Simulation summary

Q: What does r2SCAN meta-GGA give for Y3Mg3ZnAl2 (P-62m)?
A: The field gradient Vzz (Zn) is -0.94 ×10²¹ V/m², the field gradient's asymmetry (Zn) is 0.00, the quadrupole coupling size (Zn) is 2.78 MHz, the highest NQR line (Zn) is 0.834 MHz, the field gradient Vzz (Al) is -1.36 ×10²¹ V/m² and the field gradient's asymmetry (Al) is 0.00.

Task: estimate the r2SCAN meta-GGA result for orthorhombic TlBi3O4Br2 (Amm2).
Answer: field gradient Vzz (Tl) -7.57 ×10²¹ V/m², field gradient's asymmetry (Tl) 0.42, field gradient Vzz (O) -6.19 ×10²¹ V/m², field gradient's asymmetry (O) 0.16, quadrupole coupling size (O) 3.83 MHz and highest NQR line (O) 1.14 MHz

Task: estimate the r2SCAN meta-GGA result for orthorhombic YNi2AsN (Cmcm).
Answer: field gradient Vzz (As) -2.08 ×10²¹ V/m², field gradient's asymmetry (As) 0.99, quadrupole coupling size (As) 15.6 MHz, highest NQR line (As) 9.00 MHz, field gradient Vzz (N) 4.09 ×10²¹ V/m² and field gradient's asymmetry (N) 0.47

Q: What does r2SCAN+rVV10 give for triclinic YVS4 (P-1)?
A: The field gradient Vzz (Y) is 3.17 ×10²¹ V/m², the field gradient's asymmetry (Y) is 0.32, the field gradient Vzz (V) is -3.13 ×10²¹ V/m², the field gradient's asymmetry (V) is 0.53, the quadrupole coupling size (V) is 3.93 MHz and the highest NQR line (V) is 0.818 MHz.

Q: What does r2SCAN meta-GGA give for Li2WO4 (R-3)?
A: The field gradient Vzz (W) is 7.02 ×10²¹ V/m² and the field gradient's asymmetry (W) is 0.62.

Task: estimate the r2SCAN+rVV10 result for monoclinic Na2Pb3ThTe6 (C2/m).
Answer: field gradient Vzz (Na) -0.086 ×10²¹ V/m², field gradient's asymmetry (Na) 0.21, quadrupole coupling size (Na) 0.217 MHz, highest NQR line (Na) 0.109 MHz, field gradient Vzz (Th) 5.92 ×10²¹ V/m² and field gradient's asymmetry (Th) 0.49

Task: estimate the r2SCAN meta-GGA result for orthorhombic Zr2O(AsO4)2 (Cmce).
Answer: field gradient Vzz (Zr) -11.0 ×10²¹ V/m², field gradient's asymmetry (Zr) 0.09, quadrupole coupling size (Zr) 46.8 MHz, highest NQR line (Zr) 14.0 MHz, field gradient Vzz (As) 6.98 ×10²¹ V/m² and field gradient's asymmetry (As) 0.47

Q: What does r2SCAN+rVV10 give for K3As (P63/mmc)?
A: The field gradient Vzz (As) is 1.97 ×10²¹ V/m², the field gradient's asymmetry (As) is 0.00, the quadrupole coupling size (As) is 14.8 MHz and the highest NQR line (As) is 7.41 MHz.

Q: What does r2SCAN meta-GGA give for rhombohedral Rb12Au6O (R-3)?
A: The field gradient Vzz (O) is 0.77 ×10²¹ V/m², the field gradient's asymmetry (O) is 0.00, the quadrupole coupling size (O) is 0.475 MHz and the highest NQR line (O) is 0.143 MHz.

Q: What does r2SCAN+rVV10 give for Rb3Tl3PbCl8 (R-3m)?
A: The field gradient Vzz (Rb) is -2.13 ×10²¹ V/m², the field gradient's asymmetry (Rb) is 0.81, the quadrupole coupling size (Rb) is 6.86 MHz, the highest NQR line (Rb) is 3.79 MHz, the field gradient Vzz (Tl) is 4.06 ×10²¹ V/m² and the field gradient's asymmetry (Tl) is 0.39.

Task: estimate the r2SCAN+rVV10 result for CsLiCl2 (P4/nmm).
Answer: field gradient Vzz (Cs) 3.85 ×10²¹ V/m², field gradient's asymmetry (Cs) 0.00, quadrupole coupling size (Cs) 0.319 MHz, highest NQR line (Cs) 0.068 MHz, field gradient Vzz (Li) -0.006 ×10²¹ V/m² and field gradient's asymmetry (Li) 0.00

Task: estimate the r2SCAN meta-GGA result for Ho3AlC (Pm-3m).
Answer: field gradient Vzz (Al) 0.00 ×10²¹ V/m² and field gradient Vzz (C) 0.00 ×10²¹ V/m²

Task: estimate the r2SCAN meta-GGA result for tetragonal La2NiGa7 (P-4m2).
Answer: field gradient Vzz (La) -4.24 ×10²¹ V/m², field gradient's asymmetry (La) 0.55, quadrupole coupling size (La) 21.1 MHz, highest NQR line (La) 4.38 MHz, field gradient Vzz (Ni) -1.26 ×10²¹ V/m² and field gradient's asymmetry (Ni) 0.00

Q: What does r2SCAN meta-GGA give for YbCrPoO6 (P-31c)?
A: The field gradient Vzz (O) is 9.94 ×10²¹ V/m², the field gradient's asymmetry (O) is 0.81, the quadrupole coupling size (O) is 6.16 MHz and the highest NQR line (O) is 1.68 MHz.

Q: What does r2SCAN meta-GGA give for tetragonal Y2Pd5Sn2 (P4/mmm)?
A: The field gradient Vzz (Sn) is 9.73 ×10²¹ V/m² and the field gradient's asymmetry (Sn) is 0.00.

Q: What does r2SCAN+rVV10 give for monoclinic Ba2ScNpSe6 (P21/c)?
A: The field gradient Vzz (Ba) is -3.49 ×10²¹ V/m², the field gradient's asymmetry (Ba) is 0.77, the quadrupole coupling size (Ba) is 19.9 MHz, the highest NQR line (Ba) is 10.9 MHz, the field gradient Vzz (Sc) is 0.58 ×10²¹ V/m² and the field gradient's asymmetry (Sc) is 0.65.